{"formula": "orthorhombic Hg2 Mg1 Se6 Zn3", "sg": "Pmm2, #25", "case": "external pressure of 2 GPa", "xc": "DD-RSH-CAM", "calculated lowest direct bandgap [eV]": 1.564}
{"formula": "monoclinic As3 Ir2 N1", "sg": "P21, #4", "case": "fixed Ir2P3N cell", "xc": "SG4", "calculated lowest direct bandgap [eV]": 0.612}
{"formula": "tetragonal O9 Pb2 Sn1 Zr3", "sg": "P4/mmm, #123", "case": "fixed Pb2SnTi3O9 cell", "xc": "PBE0", "calculated lowest direct bandgap [eV]": 3.659}
{"formula": "trigonal C6H16ClN", "sg": "P31c, #159", "case": "external pressure of 1 GPa", "xc": "rVV10", "calculated lowest direct bandgap [eV]": 5.938}
{"formula": "triclinic F7 Pb1 Sb1", "sg": "P-1, #2", "xc": "hybrid DFT (HSE06)", "calculated lowest direct bandgap [eV]": 5.588, "orientationally averaged effective hole mass (harmonic average) [m_e]": 2.932}
{"formula": "orthorhombic B1 Ga2 N3", "sg": "Imm2, #44", "case": "external pressure of 5 GPa", "xc": "revTPSS", "calculated lowest direct bandgap [eV]": 2.618}
{"formula": "Ca5S4Se", "sg": "C2/m", "case": "+1.5% shear strain between [001] and [010]", "xc": "hybrid DFT (HSE06)", "calculated lowest direct bandgap [eV]": 3.747, "strain-induced change in total energy [meV per atom]": 0.775, "tangential stress [GPa]": 0.692}
{"formula": "ScAl2BN4", "sg": "P2/m", "case": "on the lattice of GaAl2BN4", "xc": "hybrid DFT (HSE06)", "calculated lowest direct bandgap [eV]": 3.022}
{"formula": "hexagonal Ba1 O3 Pt1", "sg": "P63/mmc, #194", "xc": "DFT (r2SCAN)", "calculated lowest direct bandgap [eV]": 2.400}
{"formula": "cubic Li9 N1 Se3", "sg": "Pm-3m, #221", "xc": "HSEsol", "calculated lowest direct bandgap [eV]": 3.121, "median optical excitation energy [eV]": 7.170}
{"formula": "tetragonal Hf2 S7 Sr3", "sg": "I4/mmm, #139", "case": "fixed Ba3Hf2S7 cell", "xc": "hybrid DFT (HSE06)", "calculated lowest direct bandgap [eV]": 1.923, "orientationally averaged effective hole mass (harmonic average) [m_e]": 0.750}
{"formula": "trigonal Br2 Ge1 La2", "sg": "P-3m1, #164", "xc": "HSE06+D3(BJ)", "calculated lowest direct bandgap [eV]": 0.758, "orientationally averaged effective hole mass (harmonic average) [m_e]": 0.731}
{"formula": "rhombohedral Cd1 S1", "sg": "R-3m, #166", "experiment": "Cd1 S1 (wurtzite, P63mc): band gap = 2.42 eV (at Γ)", "xc": "PBEsol+D3(BJ)", "calculated lowest direct bandgap [eV]": 0.905}
{"formula": "C4H6I2N2Zn", "sg": "Cmcm", "case": "at 4 GPa", "xc": "HSE06+D3(BJ)", "calculated lowest direct bandgap [eV]": 4.587}
{"formula": "BaGeAs2O8", "sg": "C2/m", "case": "-1.6% biaxial strain in the (001) plane", "xc": "vdW-DF", "calculated lowest direct bandgap [eV]": 3.156}
{"formula": "monoclinic C1 Cl3 F3 Ge1", "sg": "C2/m, #12", "xc": "SOGGA11", "calculated lowest direct bandgap [eV]": 5.036}
{"formula": "orthorhombic ordered Cd0.5Zn0.5PbO2", "sg": "Imm2, #44", "xc": "HSEsol", "calculated lowest direct bandgap [eV]": 2.573}
{"formula": "Ca2MgSi2Se7", "sg": "P-421m", "xc": "DD-PBE0", "calculated lowest direct bandgap [eV]": 3.516, "median optical excitation energy [eV]": 6.975}
{"formula": "rhombohedral Al5 As1 In2 P6", "sg": "R3m, #160", "xc": "DFT (r2SCAN)", "calculated lowest direct bandgap [eV]": 2.381}
{"formula": "monoclinic Al1 As5 Ga6 N2", "sg": "Cm, #8", "xc": "hybrid DFT (HSE06)", "calculated lowest direct bandgap [eV]": 0.864}
{"formula": "tetragonal ordered In0.8Ga0.2P", "sg": "I-4, #82", "experiment": "In0.8Ga0.2P (alloy, F-43m): band gap = 1.54 eV (single crystal, 300 K, direct, absorption)", "xc": "vdW-DF-C09", "calculated lowest direct bandgap [eV]": 0.718}
{"formula": "Na2NiO3", "sg": "C2/m", "xc": "CAM-B3LYP", "calculated lowest direct bandgap [eV]": 5.930}
{"formula": "trigonal Li2 Na1 P2 Y1", "sg": "P-3m1, #164", "case": "fixed NaLi2AcP2 cell", "xc": "TASK", "calculated lowest direct bandgap [eV]": 2.312}
{"formula": "Mg2Zn2Se3Te", "sg": "C2", "xc": "hybrid DFT (HSE06)", "calculated lowest direct bandgap [eV]": 2.792, "orientationally averaged effective hole mass (harmonic average) [m_e]": 0.387}
{"formula": "rhombohedral Ga4 Hg1 P4 Te1", "sg": "R3m, #160", "xc": "DFT (r2SCAN)", "remark": "doubtful: the gap is so narrow that the bands may be crossed or inverted", "calculated lowest direct bandgap [eV]": 0.025}
{"formula": "trigonal Cs1 F6 Ga1 Hg1", "sg": "P312, #149", "xc": "SCAN0", "calculated lowest direct bandgap [eV]": 6.234}
{"formula": "triclinic C10H8Br2F2Sb2Pt", "sg": "P-1, #2", "xc": "sX-LDA", "calculated lowest direct bandgap [eV]": 0.802}
{"formula": "monoclinic ordered GeSb2Se0.5Te3.5", "sg": "Pm, #6", "case": "+1.12% shear, axes [010] and [001]", "xc": "evGW@r2SCAN", "remark": "doubtful", "calculated lowest direct bandgap [eV]": 0.417}
{"formula": "orthorhombic Ba2 Bi2 O5", "sg": "Ima2, #46", "case": "(001)-plane biaxial strain: -4.5%", "xc": "DFT-LDA", "calculated lowest direct bandgap [eV]": 1.443}
{"formula": "CaMgGe", "sg": "P-62m", "case": "+2.4% uniaxial strain along [0001], other dimensions held", "xc": "PBE0", "remark": "doubtful: the run may have ended in a false, metastable or unconverged electronic or spin state", "calculated lowest direct bandgap [eV]": 0.473, "median optical excitation energy [eV]": 2.786}
{"formula": "triclinic Mg1 Pb3 S2 Se1 Te1", "sg": "P1, #1", "case": "external pressure of 1 GPa", "xc": "vdW-DF-cx", "calculated lowest direct bandgap [eV]": 1.143}
{"formula": "monoclinic ordered Ga0.75Al0.125In0.125As0.875Sb0.125", "sg": "Cm, #8", "case": "under uniaxial strain of -1% in the [001] direction", "xc": "vdW-DF2", "remark": "doubtful: the gap is so narrow that the bands may be crossed or inverted", "calculated lowest direct bandgap [eV]": 0.059}